First-principles data

At the r2SCAN+rVV10 level, Fe2O3·5H2O (C2) shows a density of 2.44 g/cm³, a decomposition energy (negative if stable) of 97 meV per atom and a crystal binding energy relative to isolated atoms of 3.94 eV/atom.
At the DFT (PBE) level, ilmenite-type LiTaO$_{3}$ shows a density of 6.78 g/cm³, a decomposition energy (negative if stable) of 37 meV per atom and a crystal binding energy relative to isolated atoms of 6.49 eV/atom. In the lab, LiTaO3 (3m, R3c) shows a density of 7.45 g/cm³ (single crystal).
At the r2SCAN+rVV10 level, 1T-HfTe2 (P-3m1) shows a density of 7.78 g/cm³, a decomposition energy (negative if stable) of -125 meV per atom, a crystal binding energy relative to isolated atoms of 4.88 eV/atom and a density of states at the Fermi level of 0.12 per eV per atom.
According to r2SCAN meta-GGA, LaGaO$_{3}$ (Imma, #74) has a density of 7.23 g/cm³ and a crystal binding energy relative to isolated atoms of 6.02 eV/atom. Experimentally, LaGaO3 (perovskite, Pnma) has a density of 7.208 g/cm³ (from unit-cell volume).
At the r2SCAN+U level, BaFeF4 (I4/mcm) shows a density of 4.38 g/cm³. As measured, BaFeF4 (Cmc21) has a density of 4.74 g/cm³.
According to rev-vdW-DF2, Lu$_{4}$O$_{4}$TeSe (P2/m, #10) has a density of 9.42 g/cm³ and a decomposition energy (negative if stable) of 48 meV per atom.
According to r2SCAN meta-GGA, SrLuAlO$_{4}$ (I4mm, #107) has a density of 7.24 g/cm³, a decomposition energy (negative if stable) of 93 meV per atom and a crystal binding energy relative to isolated atoms of 6.40 eV/atom.
At the r2SCAN+rVV10 level, CsCaCl$_{3}$ (Cmcm, #63) shows a density of 3.06 g/cm³, a decomposition energy (negative if stable) of 29 meV per atom and a crystal binding energy relative to isolated atoms of 4.05 eV/atom. In experiments on CsCaCl3 (Pm-3m), the density is 2.9 g/cm³.
At the r2SCAN meta-GGA level, ScMn$_{4}$Al$_{8}$ (I4/mmm, #139) shows a density of 3.95 g/cm³, a crystal binding energy relative to isolated atoms of 3.78 eV/atom and a density of states at the Fermi level of 0.363 per eV per atom.
At the r2SCAN meta-GGA level, L12 CoPd$_{3}$ shows a density of 11.03 g/cm³ and a crystal binding energy relative to isolated atoms of 4.25 eV/atom.
According to r2SCAN meta-GGA, Ti$_{2}$Pt$_{3}$Sn$_{3}$ (P6$_{3}$/mcm, #193) (non-spin-polarized) has a density of 11.34 g/cm³, a crystal binding energy relative to isolated atoms of 5.19 eV/atom and a density of states at the Fermi level of 0.536 per eV per atom.
At the r2SCAN meta-GGA level, UCo$_{2}$Si$_{2}$ (I4/mmm, #139) shows a density of 9.26 g/cm³, a decomposition energy (negative if stable) of -112 meV per atom, a crystal binding energy relative to isolated atoms of 5.47 eV/atom and a density of states at the Fermi level of 0.55 per eV per atom.
At the r2SCAN meta-GGA level, Mg2NI (I-42d) shows a density of 3.66 g/cm³ and a crystal binding energy relative to isolated atoms of 3.26 eV/atom.
According to r2SCAN meta-GGA, MgI2O8 (P-1) has a density of 4.98 g/cm³ and a crystal binding energy relative to isolated atoms of 3.04 eV/atom.
According to r2SCAN+rVV10, MnPdPt$_{2}$ (P4/mmm, #123) has a density of 15.58 g/cm³, a decomposition energy (negative if stable) of -1 meV per atom, a crystal binding energy relative to isolated atoms of 5.50 eV/atom and a density of states at the Fermi level of 0.79 per eV per atom.
At the r2SCAN meta-GGA level, CsRu$_{2}$P$_{2}$ (I4/mmm, #139) shows a density of 5.74 g/cm³, a crystal binding energy relative to isolated atoms of 4.75 eV/atom and a density of states at the Fermi level of 0.45 per eV per atom.